PBE+D3 run on FeSi2 [Cmce] finished: total magnetic moment per atom = 0.00 Bohr magnetons per atom